{"formula": "Bi2O2S", "sg": "Pnnm", "case": "(010) surface, ending in half a plane of S over Bi", "xc": "DFT (r2SCAN)", "E_surf [J m-2]": 0.46}
{"formula": "BaMg₃(CO₃)₄", "sg": "R32", "case": "lithium-for-magnesium substitution, under the most favorable growth conditions for the defect", "xc": "r2SCAN with HSE06 band edges", "remark": "further charges may be stable", "midgap formation energy [eV]": -0.87}
{"formula": "FeSi₀.₅Rh₀.₅", "sg": "Pm3̄m", "case": "chemically disordered alloy", "xc": "DFT (r2SCAN)", "remark": "The cell didn't keep the structure that is given, since its atoms moved up to 1.6 Å from their sites and it was strained by 10%, so its values are those of a distorted form", "avg. interatomic distance for bonded Fe–Si pairs [Å]": 2.68, "avg. interatomic distance for bonded Fe–Rh pairs [Å]": 2.78}
{"formula": "wurtzite AlN", "sg": "P6₃mc", "case": "migration of the potassium interstitial, +1 charge state", "xc": "DFT (r2SCAN)", "remark": "r2SCAN's barrier changed by +0.34 eV from the smaller supercell to the larger, so it may not be converged in the cell's size", "E_mig within the (0 0 1) plane [eV]": 0.97, "upper bound for the barrier height of long-range 3-D migration [eV]": 2.75}
{"formula": "Al₂O₃", "sg": "Pna2₁", "case": "nitrogen-for-oxygen substitution, at (0.02, 0.82, 0.13) on Wyckoff site 4a, growth optimized to form this defect", "xc": "r2SCAN with HSE06 band edges", "remark": "further charges may be stable", "defect formation energy of the 0 charge state for EF at the valence band edge [eV]": 2.55, "defect formation energy of the -1 charge state for EF at the valence band edge [eV]": 4.72}
{"formula": "KBH4", "sg": "P42/nmc", "case": "Ca on K's site", "xc": "r2SCAN with HSE06 band edges", "remark": "further charges may be stable", "zero-phonon transition energy for hole capture by the q = 0 defect [eV]": 5.84, "Franck-Condon shift dFC for capture of a hole by a center of charge 0 [eV]": 0.68, "average phonon energy for hole capture in charge state 0 [meV]": 80, "lower bound to the Huang-Rhys S factor for hole capture at a centre in charge state 0": 8.5, "classical hole capture barrier from the configuration coordinate diagram (initial charge 0) [eV]": 9.77, "luminescence peak if a centre of charge 0 captures a hole radiatively [eV]": 5.16}
{"formula": "Y₂(CO₃)₃", "sg": "I2₁3", "case": "cobalt-for-yttrium substitution", "xc": "hybrid DFT (HSE06)", "remark": "further charges may be stable", "(+2/+1) level relative to the valence band maximum [eV]": 0.52, "(+2/+1) level's depth below the conduction band minimum [eV]": 7.21, "(+1/0) level relative to the valence band maximum [eV]": 1.32, "(+1/0) level's depth below the conduction band minimum [eV]": 6.41, "(0/-1) level relative to the valence band maximum [eV]": 1.92, "(0/-1) level's depth below the conduction band minimum [eV]": 5.81}
{"formula": "In₂TeO₆", "sg": "P321", "case": "tellurium self-interstitial", "xc": "r2SCAN with HSE06 band edges", "remark": "further charges may be stable", "PL FWHM (300 K, electron capture, initial charge +6) [eV]": 0.52}
{"formula": "GaRuSbO₆(100)", "sg": "P4₂nm", "case": "outermost layer 3 O, subsurface GaRuSb", "xc": "DFT (r2SCAN)", "E_surf [J m-2]": 1.54}
{"formula": "fluorite-type CaF₂", "sg": "Fm3̄m", "case": "migration of the hydrogen interstitial, -1 charge state", "xc": "hybrid DFT (HSE06)", "three-dimensional migration energy [eV]": 0.59}
{"formula": "Sc4MgRh5", "sg": "P4/mmm", "case": "(100) surface, ending in 5 Rh over Sc4Mg", "xc": "DFT (r2SCAN)", "work function [eV]": 4.05}
{"formula": "Ba₃Sc₄O₉", "sg": "R3̄m", "case": "magnesium-for-scandium substitution, 6c lattice site at (0, 0, 0.28) in reduced coordinates", "xc": "hybrid DFT (HSE06)", "(+1/0) level relative to the valence band maximum [eV]": 0.49, "(+1/0) level's depth below the conduction band minimum [eV]": 4.46, "(0/-1) level relative to the valence band maximum [eV]": 0.51, "(0/-1) level's depth below the conduction band minimum [eV]": 4.44}
{"formula": "bixbyite In2O3", "sg": "Ia-3", "case": "Ge on In's site next to Si on In's site", "xc": "DFT (r2SCAN)", "minimum computed energy of the pair at 5.08 Å relative to the pair at its shortest separation (total charge +2) [eV]": 0.55, "minimum computed energy of the pair at 5.13 Å relative to the pair at its shortest separation (total charge +2) [eV]": 0.45}
{"formula": "HgCdS₂", "sg": "Pna2₁", "case": "lithium-for-mercury substitution, under the most favorable growth conditions for the defect", "xc": "r2SCAN+rVV10 with HSE06 band edges", "remark": "further charges may be stable", "defect formation energy of the +1 charge state for EF at the valence band edge [eV]": 0.74, "defect formation energy of the -1 charge state for EF at the valence band edge [eV]": 1.00}
{"formula": "LaNiGe₂(010)", "sg": "Cmcm", "case": "outermost layer Ge, subsurface La", "xc": "DFT (r2SCAN)", "Δz of surface Ge (positive away from the slab center) [Å]": -0.16}
{"formula": "RuPSe", "sg": "P2₁/c", "case": "chlorine-for-selenium substitution, under the most favorable growth conditions for the defect", "xc": "r2SCAN with HSE06 band edges", "defect formation energy of the +1 charge state for EF at the valence band edge [eV]": 0.89, "defect formation energy of the 0 charge state for EF at the valence band edge [eV]": 1.34, "defect formation energy of the -1 charge state for EF at the valence band edge [eV]": 2.05}
{"formula": "CuInSeS", "sg": "Cc", "case": "antisite copper on the indium sublattice", "xc": "r2SCAN with HSE06 band edges", "(0/-1) level relative to the valence band maximum [eV]": 0.05, "(0/-1) level's depth below the conduction band minimum [eV]": 0.96, "(-1/-2) level relative to the valence band maximum [eV]": 0.46, "(-1/-2) level's depth below the conduction band minimum [eV]": 0.54}
{"formula": "SmAg₂Si₂(101)", "sg": "I4/mmm", "case": "outermost layer half a plane of Sm, subsurface Ag", "xc": "DFT (r2SCAN)", "scalar surface stress ½ Tr f (positive if tensile) [N/m]": 0.4}
{"formula": "Mg₂InPN₄", "sg": "Pmn2₁", "case": "nitrogen self-interstitial", "xc": "hybrid DFT (HSE06)", "(+2/+1) level relative to the valence band maximum [eV]": 0.40, "(+2/+1) level's depth below the conduction band minimum [eV]": 2.81, "(+1/0) level relative to the valence band maximum [eV]": 1.04, "(+1/0) level's depth below the conduction band minimum [eV]": 2.17, "(0/-1) level relative to the valence band maximum [eV]": 2.47, "(0/-1) level's depth below the conduction band minimum [eV]": 0.74}
{"formula": "β-Li₃TaO₄", "xc": "DFT (r2SCAN)", "cohesive energy per atom with spin-orbit coupling (SOC) [eV per atom]": 5.66}
{"formula": "BaMoOF4", "sg": "Pbcm", "case": "(110) surface, ending in F over Ba", "xc": "r2SCAN+U", "Δz of surface F (positive away from the slab center) [Å]": -0.14}
{"formula": "Ca4Ni2Zn3", "sg": "C2/m", "case": "(100) surface, ending in Ca over Zn", "xc": "DFT (r2SCAN)", "scalar surface stress ½ Tr f (positive if tensile) [N/m]": 0.0}
{"formula": "ZrF₄", "sg": "P2₁/c", "case": "copper interstitial defect", "xc": "r2SCAN with HSE06 band edges", "remark": "further charges may be stable", "emission linewidth at room temperature for hole capture by the +1 charge state [eV]": 0.77}
{"formula": "SrSnO₃", "sg": "Cmcm", "case": "nitrogen-for-oxygen substitution, at (0, 0.37, 0.55), Wyckoff 8f, defect E_form minimized over allowed chemical potentials", "xc": "r2SCAN with HSE06 band edges", "remark": "further charges may be stable", "defect formation energy of the 0 charge state for EF at the valence band edge [eV]": 2.91, "defect formation energy of the -1 charge state for EF at the valence band edge [eV]": 5.70}